First-principles data

PBEsol+SOC run on InNdO in P4/nmm, tetragonal finished: net magnetization = 1.1 Bohr magnetons per atom
WC run on GaZn2AuGd in I-4m2, tetragonal finished: net magnetization = 1.4 Bohr magnetons per atom
PBEsol run on Au5Ti in Cmmm, orthorhombic finished: net magnetization = 0.1 Bohr magnetons per atom
PBEsol run on FeMnSi8 in Cmmm, orthorhombic finished: net magnetization = 0.0 Bohr magnetons per atom
rSCAN run on B2 MnNi in Pm-3m, cubic finished: net magnetization = 2.4 Bohr magnetons per atom
AM05+SOC run on MnTiBaAs2O in Pmmm, orthorhombic finished: net magnetization = 0.5 Bohr magnetons per atom
PBEsol run on AgCoSc2 in P4/mmm, tetragonal, at 3 GPa finished: net magnetization = 0.1 Bohr magnetons per atom
r2SCAN run on PtNO2F6 in Cmmm, at 1.5 GPa finished: net magnetization = 0.1 Bohr magnetons per atom
r2SCAN run on Cu4FeS4 in I-42m, tetragonal finished: net magnetization = 0.4 Bohr magnetons per atom
WC run on AlCo2FeC in P4/mmm, tetragonal finished: net magnetization = 0.2 Bohr magnetons per atom
HSE06 run on CoSrF6 in R-3m, rhombohedral, +2.25% uniaxial strain along [1-100], other dimensions held (remark: doubtful: a missing or small moment may come from starting with too little spin, or none) finished: net magnetization = 0.1 Bohr magnetons per atom
r2SCAN+rVV10 run on Pb2FeNaO6 in R3, rhombohedral finished: net magnetization = 0.3 Bohr magnetons per atom